At the PET-OMAD-S (machine-learned potential) level, InAl2NAs2 [P3m1] (-1.5% biaxial strain in the (0001) plane) shows an energy relative to the unstrained cell of 4.788 meV/atom and a mean in-plane stress, positive in tension of -2.607 GPa.
At the r²SCAN level, YScIn2N4 [R-3m] (+1.6% uniaxial strain along [0001]) shows an energy relative to the unstrained cell of 2.984 meV/atom and a uniaxial stress, positive in tension of 4.934 GPa.
According to BEEF-vdW, Ag2HgSnS2Se2 [Fmm2, #42] (-1.2% isotropic strain within the (001) plane) has an energy relative to the unstrained cell of 0.941 meV/atom and a mean in-plane stress, positive in tension of -0.438 GPa.
At the HSE12 level, CaPd2AsP3 [Imm2, #44] (+1.2% isotropic strain within the (001) plane) shows an energy relative to the unstrained cell of 3.282 meV/atom and a mean in-plane stress, positive in tension of 2.216 GPa.